First-principles data

We ran DFT (r2SCAN) on Al4BInN12Sc6 (Cm, #8) and found that its mean B-site bond distance (CN = 4) is 1.739 Å.